Simulation summary

We ran HSE06 on Si2SeS (space group C2) (remark: doubtful: it includes the strain energy of another functional's geometry) and found that its E_mix (ref. SiS and SiSe, both C2/m) is 0.600 meV/atom. We ran HISS on Si4SeS3 (space group C2) (remark: doubtful: it includes the strain energy of another functional's geometry) and found that its E_mix (ref. SiS and SiSe, both C2/m) is 0.473 meV/atom.